Simulation summary

Compound  Space group  Method  Remark  Average high-frequency dielectric constant  n∞ (orientational average)
SnBa2OS3  No. 71  DFT (PBEsol)  doubtful  6.625  2.574
ordered Al2SiSe0.5S0.5  No. 39  HLE16  doubtful  8.164  2.857